Calculated properties

crystal & system & theory & remark & result \\
\hline
reaction HfCp2Cl2* → HfCpCl2* + (Cp)* on Si-terminated HfSi(210) (axes b < c < a) & - & harmonic transition-state theory on optB88-vdW//rev-vdW-DF2 & the same calculation in rev-vdW-DF2 missed its lab check on barriers; DFT didn't follow the whole path & log10 of the forward rate constant in s⁻¹ at 200 °C 4.4; log10 of the forward rate constant in s⁻¹ at 300 °C 5.9; log10 of the forward rate constant in s⁻¹ at 400 °C 7.0; log10 of the backward rate constant in site⁻¹ s⁻¹ at 300 °C and unit coverages -1.2; log10 of the reactive sticking coefficient at 300 °C 0.0 \\
conversion of surface-bound Mo((CH$_3$)$_3$CN)2Cl$_2$ into Mo(CH$_3$C(CH$_2$)(CH$_3$)N)((CH$_3$)$_3$CN)Cl$_2$* and an adsorbed H atom on a (110) molybdenum surface with 6.8 coadsorbed Cl atoms per nm² & 1.75 nm² cell & harmonic transition-state theory on RPBE//rev-vdW-DF2 & a ligand has nearly left the adsorbed molecule; may be too fast, as any rise to the separated fragments isn't counted; the reactant is unbound in this method, so this means little & log10 of the forward rate constant in s⁻¹ at 200 °C -4.6; log10 of the forward rate constant in s⁻¹ at 300 °C -1.7; log10 of the forward rate constant in s⁻¹ at 400 °C 0.4 \\
the reaction Ta((CH3)3CN)(HN(CH3)2)(NH)* → Ta((CH3)3CN)(NH)* + HN(CH3)2* on N-terminated ε-TaN(10-11) & - & harmonic transition-state theory on optB88-vdW//rev-vdW-DF2 & the same calculation in rev-vdW-DF2 missed its lab check on barriers; the saddle is mainly another motion than the bond's breaking & log10 of the forward rate constant in s⁻¹ at 200 °C -1.0; log10 of the forward rate constant in s⁻¹ at 300 °C 1.5; log10 of the forward rate constant in s⁻¹ at 400 °C 3.3; log10 of the backward rate constant in site⁻¹ s⁻¹ at 300 °C and unit coverages 1.6 \\
the reaction Ni(EtCp)* → Ni(cyclo[C(CHCH3)CHCHCHCH])* + H* on Al-terminated Ni2Al3(10-11) & - & harmonic transition-state theory on r2SCAN+rVV10//rev-vdW-DF2 & the same calculation in rev-vdW-DF2 missed its lab check on barriers & log10 of the forward rate constant in s⁻¹ at 200 °C 1.4; log10 of the forward rate constant in s⁻¹ at 300 °C 3.4; log10 of the forward rate constant in s⁻¹ at 400 °C 4.9; log10 of the backward rate constant in site⁻¹ s⁻¹ at 300 °C and unit coverages 1.4 \\
Me-amd loss from adsorbed Al(Me-amd)(C$_2$H$_5$)$_2$, giving Al(C$_2$H$_5$)$_2$* + Me-amd*, on Al/Ru-terminated RuAl(110) & Me-amd: N,N'-dimethylacetamidinate & harmonic transition-state theory on r2SCAN+rVV10//rev-vdW-DF2 & the same calculation in rev-vdW-DF2 missed its lab check on barriers; the slab's lower magnetic state isn't used & log10 of the forward rate constant in s⁻¹ at 200 °C 9.1; log10 of the forward rate constant in s⁻¹ at 300 °C 9.8; log10 of the forward rate constant in s⁻¹ at 400 °C 10.4; log10 of the backward rate constant in site⁻¹ s⁻¹ at 300 °C and unit coverages 8.8; log10 of the reactive sticking coefficient at 300 °C 0.0 \\
dissociation of adsorbed CH$_3$C(CH$_3$)NCHCHN into CH$_3$C(CH$_2$)NCHCHN* and H* on Al-terminated NiAl(100) & - & harmonic transition-state theory on RPBE//rev-vdW-DF2 & - & log10 of the forward rate constant in s⁻¹ at 200 °C 4.1; log10 of the forward rate constant in s⁻¹ at 300 °C 5.7; log10 of the forward rate constant in s⁻¹ at 400 °C 6.9; log10 of the backward rate constant in site⁻¹ s⁻¹ at 300 °C and unit coverages 1.3 \\
CH$_3$CH$_2$I* → CH$_2$CH$_2$I* + H* on Ru(0001) precovered with 2.0 CH$_2$CHCHCH$_2$/nm² & 1.02 nm² cell & harmonic transition-state theory on optB88-vdW//rev-vdW-DF2 & the same calculation in rev-vdW-DF2 missed its lab check on clean surfaces' barriers; the saddle is mainly another motion than the bond's breaking; further bonds break past the saddle & log10 of the forward rate constant in s⁻¹ at 200 °C 11.0; log10 of the forward rate constant in s⁻¹ at 300 °C 11.2; log10 of the forward rate constant in s⁻¹ at 400 °C 11.4 \\
reaction ZrCp2Cl2* → ZrCpCl2* + (Cp)* on Si-terminated ZrSi2(021) (axes c < a < b) & - & harmonic transition-state theory on RPBE//rev-vdW-DF2 & the barrier may be far too high, as the path may not begin at the reactant's lowest pose; the saddle is mainly another motion than the bond's breaking; the reactant is unbound in this method, so this means little & log10 of the forward rate constant in s⁻¹ at 200 °C 3.2; log10 of the forward rate constant in s⁻¹ at 300 °C 4.9; log10 of the forward rate constant in s⁻¹ at 400 °C 6.1 \\
the reaction SiF2I2* → SiF2I* + I* on Mo/Si-terminated tetragonal MoSi2(110) & - & harmonic transition-state theory on r2SCAN+rVV10//rev-vdW-DF2 & the same calculation in rev-vdW-DF2 missed its lab check on barriers & log10 of the forward rate constant in s⁻¹ at 200 °C 11.7; log10 of the forward rate constant in s⁻¹ at 300 °C 11.8; log10 of the forward rate constant in s⁻¹ at 400 °C 11.9; log10 of the backward rate constant in site⁻¹ s⁻¹ at 300 °C and unit coverages 2.6; log10 of the reactive sticking coefficient at 300 °C 0.0 \\
N(CH$_3$)$_2$* dissociation to CH$_3$NCH$_2$* + H* on the CoSi$_2$(110) surface exposing both Co and Si & - & harmonic transition-state theory on optB88-vdW//rev-vdW-DF2 & the same calculation in rev-vdW-DF2 missed its lab check on barriers & log10 of the forward rate constant in s⁻¹ at 200 °C 0.3; log10 of the forward rate constant in s⁻¹ at 300 °C 2.5; log10 of the forward rate constant in s⁻¹ at 400 °C 4.0; log10 of the backward rate constant in site⁻¹ s⁻¹ at 300 °C and unit coverages 3.2 \\
reaction AlH$_2$(CH$_3$)* → AlH$_2$* + CH$_3$* on Al/Cu-terminated θ-CuAl$_2$(101) & - & harmonic transition-state theory on r2SCAN+rVV10//rev-vdW-DF2 & the same calculation in rev-vdW-DF2 missed its lab check on barriers & log10 of the forward rate constant in s⁻¹ at 200 °C 8.3; log10 of the forward rate constant in s⁻¹ at 300 °C 9.1; log10 of the forward rate constant in s⁻¹ at 400 °C 9.6; log10 of the backward rate constant in site⁻¹ s⁻¹ at 300 °C and unit coverages 9.8; log10 of the reactive sticking coefficient at 300 °C 0.0 \\
reaction Rh(MeCp)(chd)* → Rh(chd)* + (MeCp)* on Rh(111) precovered with 1.3 (MeCp) per nm² & 1.57 nm² cell, chd: 1,3-cyclohexadiene & harmonic transition-state theory on rev-vdW-DF2 & this method missed its lab check on clean surfaces' barriers; the saddle is mainly another motion than the bond's breaking; may be too fast, as any rise to the separated fragments isn't counted & log10 of the forward rate constant in s⁻¹ at 200 °C 6.1; log10 of the forward rate constant in s⁻¹ at 300 °C 7.0; log10 of the forward rate constant in s⁻¹ at 400 °C 7.7 \\
surface reaction CH₃CH₂C(O)CHCCCH* + O* ⟶ CH₂CH₂C(O)CHCCCH* + OH* on the Ir(100) slab & - & harmonic transition-state theory on r2SCAN+rVV10//rev-vdW-DF2 & the same calculation in rev-vdW-DF2 missed its lab check on barriers; a lower path, on which other bonds change too, may exist & base-10 logarithm of the per-site forward rate constant in s⁻¹ at 200 °C and unit coverages 0.0; base-10 logarithm of the per-site forward rate constant in s⁻¹ at 300 °C and unit coverages 2.2; base-10 logarithm of the per-site forward rate constant in s⁻¹ at 400 °C and unit coverages 3.7; log10 of the backward rate constant in site⁻¹ s⁻¹ at 300 °C and unit coverages -1.9 \\
reaction ScBr3* + SiH3* → ScBr2* + SiH3Br* on Sc/Si-terminated ScSi(010) (axes c < a < b) & - & harmonic transition-state theory on RPBE//rev-vdW-DF2 & no saddle, and the path may rise further & base-10 logarithm of the per-site forward rate constant in s⁻¹ at 200 °C and unit coverages -10.8; base-10 logarithm of the per-site forward rate constant in s⁻¹ at 300 °C and unit coverages -6.9; base-10 logarithm of the per-site forward rate constant in s⁻¹ at 400 °C and unit coverages -4.1; log10 of the backward rate constant in site⁻¹ s⁻¹ at 300 °C and unit coverages 8.3 \\
the reaction SiH3N(CH3)2* → N(CH3)2* + SiH3* on Si-terminated C54-TiSi2(111) precovered with 3.7 N(CH3)2 per nm² & 1.36 nm² cell & harmonic transition-state theory on RPBE//rev-vdW-DF2 & an adsorbed state may be short-lived; it may split as it lands; the layer rearranges into a higher form than its reference, and a lower one may exist; the barrier may be far too high, as the top wasn't joined to the reactant; no saddle, as the path falls straight to the products; may be too fast, as any rise to the separated fragments isn't counted; the reactant is unbound in this method, so this means little & log10 of the forward rate constant in s⁻¹ at 200 °C -10.1; log10 of the forward rate constant in s⁻¹ at 300 °C -6.7; log10 of the forward rate constant in s⁻¹ at 400 °C -4.2 \\
reaction iPr-amd* → CH3CH(CH2)NC(CH3)NCH(CH3)CH3* + H* on Ni/Si-terminated NiSi(010) (axes b < a < c) & iPr-amd: N,N'-diisopropylacetamidinate & harmonic transition-state theory on r2SCAN+rVV10//rev-vdW-DF2 & the same calculation in rev-vdW-DF2 missed its lab check on barriers & log10 of the forward rate constant in s⁻¹ at 200 °C 3.0; log10 of the forward rate constant in s⁻¹ at 300 °C 4.6; log10 of the forward rate constant in s⁻¹ at 400 °C 5.8; log10 of the backward rate constant in site⁻¹ s⁻¹ at 300 °C and unit coverages -1.4 \\
the reaction WOF4* → WOF3* + F* on Si-terminated tetragonal WSi2(112) precovered with 4.8 CH3 per nm² & 1.24 nm² cell & harmonic transition-state theory on r2SCAN+rVV10//rev-vdW-DF2 & the same calculation in rev-vdW-DF2 missed its lab check on clean surfaces' barriers; the layer rearranges into a higher form than its reference, and a lower one may exist; may be too fast, as any rise to the separated fragments isn't counted & log10 of the forward rate constant in s⁻¹ at 200 °C -2.8; log10 of the forward rate constant in s⁻¹ at 300 °C -0.3; log10 of the forward rate constant in s⁻¹ at 400 °C 1.5; log10 of the reactive sticking probability at 300 °C, assuming no blocking by the layer -13.0 \\
Al(CH$_3$)$_3$* → Al(CH$_3$)$_2$* + CH$_3$* on the Al/Rh-terminated RhAl(110) surface with 15.8 preadsorbed Al atoms/nm² & 1.01 nm² cell & harmonic transition-state theory on r2SCAN+rVV10//rev-vdW-DF2 & the same calculation in rev-vdW-DF2 missed its lab check on clean surfaces' barriers; the surface itself rearranges & log10 of the forward rate constant in s⁻¹ at 200 °C 11.7; log10 of the forward rate constant in s⁻¹ at 300 °C 11.9; log10 of the forward rate constant in s⁻¹ at 400 °C 12.1; log10 of the backward rate constant in site⁻¹ s⁻¹ at 300 °C and unit coverages 10.2; log10 of the reactive sticking coefficient at 300 °C 0.0 \\
fragmentation of Si(CH$_3$)$_3$(OC(CH$_3$)(CHC(CH$_3$)(O))) adsorbed on Pt(111) into the surface species Si(CH$_3$)$_3$ and 2,4-pentanedionate & acac: acetylacetonate & harmonic transition-state theory on RPBE//rev-vdW-DF2 & the reactant is unbound in this method, so this means little & log10 of the forward rate constant in s⁻¹ at 200 °C -6.4; log10 of the forward rate constant in s⁻¹ at 300 °C -3.3; log10 of the forward rate constant in s⁻¹ at 400 °C -1.1 \\
reaction Al(CH$_3$)$_2$Cl* → Al(CH$_3$)Cl* + CH$_3$* on Al-terminated Al$_3$Ta(110) precovered with 8.6 CH$_3$O per nm² & 1.4 nm² cell & harmonic transition-state theory on RPBE//rev-vdW-DF2 & an adsorbed state may be short-lived; the layer has a lower arrangement that the search missed; the surface itself rearranges; the layer rearranges into a higher form than its reference, and a lower one may exist; may be too fast, as any rise to the separated fragments isn't counted; the reactant is unbound in this method, so this means little & log10 of the forward rate constant in s⁻¹ at 200 °C -16.5; log10 of the forward rate constant in s⁻¹ at 300 °C -11.9; log10 of the forward rate constant in s⁻¹ at 400 °C -8.6 \\
reaction Zr(CH3CH(CH2)CH3)Br3* + H* → ZrBr3* + CH3CH(CH3)CH3* on Al-terminated D023-ZrAl3(110) & - & harmonic transition-state theory on rev-vdW-DF2 & this method missed its lab check on barriers & base-10 logarithm of the per-site forward rate constant in s⁻¹ at 200 °C and unit coverages 5.1; base-10 logarithm of the per-site forward rate constant in s⁻¹ at 300 °C and unit coverages 6.6; base-10 logarithm of the per-site forward rate constant in s⁻¹ at 400 °C and unit coverages 7.6; log10 of the backward rate constant in site⁻¹ s⁻¹ at 300 °C and unit coverages 6.7 \\
the reaction Hf(NH3)F3* → HfF3* + NH3* on Hf/N-terminated HfN(100) & - & harmonic transition-state theory on optB88-vdW//rev-vdW-DF2 & the same calculation in rev-vdW-DF2 missed its lab check on barriers & log10 of the forward rate constant in s⁻¹ at 200 °C 6.8; log10 of the forward rate constant in s⁻¹ at 300 °C 7.9; log10 of the forward rate constant in s⁻¹ at 400 °C 8.8; log10 of the backward rate constant in site⁻¹ s⁻¹ at 300 °C and unit coverages 6.1 \\
the reaction Al(CH3)2Cl* → Al(CH3)2* + Cl* on Al-terminated Al3Ti(110) precovered with 10.0 Cl per nm² & 1.4 nm² cell & harmonic transition-state theory on optB88-vdW//rev-vdW-DF2 & the same calculation in rev-vdW-DF2 missed its lab check on clean surfaces' barriers; the surface itself rearranges; the layer rearranges into a lower form than its reference; an adsorbed state may be short-lived; counts from the reactant's rearranged layer; may include a further rebuilding of the surface; may be too fast, as any rise to the separated fragments isn't counted; the reactant is unbound in this method, so this means little & log10 of the forward rate constant in s⁻¹ at 200 °C 11.9; log10 of the forward rate constant in s⁻¹ at 300 °C 12.0; log10 of the forward rate constant in s⁻¹ at 400 °C 12.1 \\
surface reaction SiH$_2$Cl$_2$* → SiH$_2$Cl* + Cl* on the (100) face of δ-Ni$_2$Si (lattice axes ordered b < a < c) with Ni termination and 22.9 preadsorbed Ni per nm² & 1.05 nm² cell & harmonic transition-state theory on RPBE//rev-vdW-DF2 & an adsorbed state may be short-lived; it may split as it lands; the path may rise further; only an estimate, as no saddle converged; further bonds break past the saddle & log10 of the forward rate constant in s⁻¹ at 200 °C 11.5; log10 of the forward rate constant in s⁻¹ at 300 °C 11.7; log10 of the forward rate constant in s⁻¹ at 400 °C 11.8 \\